[DFT-HSE06] SiO2 on Si(001), added P atom (bonded to 4 Si at 2.33 to 2.36 Å; 3.7 Å into the Si from the interface) at P on Si's site with added H (charge +2; 2.7 Å into the Si from the interface) in a stack (remark: one small model of the interface): ground-state intrinsic atomic orbital charge q_IAO of P = -0.01 e